hexagonal EuMg₅ (P6/mmm, no. 191)
functional: SevenNet-l3i5 (machine-learned potential)
Voigt–Reuss–Hill shear modulus: 15.09 GPa
VRH Young's modulus: 38.93 GPa
elastic constant C11: 48.32 GPa
elastic constant C12: 21.50 GPa
elastic constant C13: 20.14 GPa
elastic constant C33: 58.86 GPa

rhombohedral BiGaCl₆ (R-3, no. 148)
functional: DFT-r2SCAN
Voigt–Reuss–Hill shear modulus: 18.82 GPa
VRH Young's modulus: 46.60 GPa
elastic constant C11: 50.94 GPa
elastic constant C12: 10.19 GPa
elastic constant C13: 22.31 GPa

orthorhombic HfSnO₄ (Cmmm, no. 65)
functional: DFT-PBEsol
Voigt–Reuss–Hill shear modulus: 97.05 GPa
VRH Young's modulus: 252.1 GPa
Hill-averaged Poisson ratio: 0.299
isotropic aggregate V_P: 6.451 km s⁻¹
polycrystalline shear wave velocity: 3.457 km s⁻¹

tetragonal LiNa₂AgO₂ (I4/mmm, no. 139)
functional: MACE-MPA-0 (machine-learned potential)
Voigt–Reuss–Hill shear modulus: 26.58 GPa
VRH Young's modulus: 65.27 GPa
elastic constant C11: 63.10 GPa
elastic constant C12: 16.18 GPa
elastic constant C13: 8.87 GPa
elastic constant C33: 205.7 GPa

elpasolite Cs₂NaBiBr₆
functional: BEEF-vdW
Voigt–Reuss–Hill shear modulus: 8.18 GPa
VRH Young's modulus: 20.78 GPa
elastic constant C11: 28.97 GPa
elastic constant C12: 8.05 GPa
elastic constant C44: 6.94 GPa

tetragonal BaSr₂SnO (P4/mmm, no. 123)
functional: MACE-MPA-0+D3(BJ) (machine-learned potential)
Voigt–Reuss–Hill shear modulus: 34.17 GPa
VRH Young's modulus: 82.60 GPa
elastic constant C11: 86.34 GPa
elastic constant C12: 32.33 GPa
elastic constant C13: 23.61 GPa
elastic constant C33: 93.43 GPa

trigonal BaPbTeO₆ (P312, no. 149)
functional: MACE-MPA-0 (machine-learned potential)
Voigt–Reuss–Hill shear modulus: 30.78 GPa
VRH Young's modulus: 81.08 GPa
elastic constant C11: 158.6 GPa
elastic constant C12: 86.97 GPa
elastic constant C13: 32.97 GPa
elastic constant C33: 91.50 GPa

tetragonal HfMgTi₂Sb₂ (I4mm, no. 107)
functional: DFT-r2SCAN
Voigt–Reuss–Hill shear modulus: 36.90 GPa
VRH Young's modulus: 97.60 GPa
elastic constant C11: 126.2 GPa
elastic constant C12: 68.59 GPa
elastic constant C13: 65.74 GPa
elastic constant C33: 182.4 GPa

cubic IrPb₂ (Fm-3m, no. 225)
functional: MACE-MPA-0 (machine-learned potential)
Voigt–Reuss–Hill shear modulus: 28.51 GPa
VRH Young's modulus: 76.95 GPa
elastic constant C11: 138.2 GPa
elastic constant C12: 58.83 GPa
elastic constant C44: 22.79 GPa
Hill-averaged Poisson ratio: 0.350

TaIr2Al3 (P4/mmm)
functional: PET-OMat-S (machine-learned potential)
Voigt–Reuss–Hill shear modulus: 103.5 GPa
VRH Young's modulus: 264.0 GPa
elastic constant C11: 358.2 GPa
elastic constant C12: 107.4 GPa
elastic constant C13: 140.6 GPa
elastic constant C33: 273.5 GPa

Cu3NbS4 (I-42m)
functional: PET-OMAD-S (machine-learned potential)
Voigt–Reuss–Hill shear modulus: 16.60 GPa
VRH Young's modulus: 46.98 GPa
elastic constant C11: 106.9 GPa
elastic constant C12: 86.32 GPa
elastic constant C13: 83.45 GPa
elastic constant C33: 107.0 GPa

PtZn8 (I4/mmm)
functional: PET-OMAD-S (machine-learned potential)
Voigt–Reuss–Hill shear modulus: 19.71 GPa
VRH Young's modulus: 55.68 GPa
elastic constant C11: 128.0 GPa
elastic constant C12: 84.85 GPa
elastic constant C13: 102.8 GPa
elastic constant C33: 122.4 GPa

tetragonal Hf₄WCN₄ (I4mm, no. 107)
functional: MACE-MPA-0 (machine-learned potential)
Voigt–Reuss–Hill shear modulus: 140.1 GPa
VRH Young's modulus: 364.3 GPa
elastic constant C11: 518.6 GPa
elastic constant C12: 222.1 GPa
elastic constant C13: 184.2 GPa
elastic constant C33: 513.5 GPa

rhombohedral Sr₃Bi₂Se₄Te₂ (R-3m, no. 166), at the lattice parameters of Sr₃Bi₂S₄Te₂
functional: SevenNet-l3i5+D3(BJ) (machine-learned potential)
Voigt–Reuss–Hill shear modulus: 22.63 GPa
VRH Young's modulus: 60.60 GPa
elastic constant C11: 90.94 GPa
elastic constant C12: 39.39 GPa
elastic constant C13: 54.71 GPa
elastic constant C33: 86.67 GPa

tetragonal ZnIn₂GeAs₄ (I-42m, no. 121)
functional: PET-OMat-S (machine-learned potential)
Voigt–Reuss–Hill shear modulus: 29.70 GPa
VRH Young's modulus: 75.17 GPa
elastic constant C11: 79.78 GPa
elastic constant C12: 39.77 GPa
elastic constant C13: 40.25 GPa
elastic constant C33: 80.11 GPa

V4Mn (R-3m)
functional: MACE-MPA-0 (machine-learned potential)
Voigt–Reuss–Hill shear modulus: 70.26 GPa
VRH Young's modulus: 189.2 GPa
elastic constant C11: 292.5 GPa
elastic constant C12: 152.9 GPa
elastic constant C13: 165.4 GPa
elastic constant C33: 291.5 GPa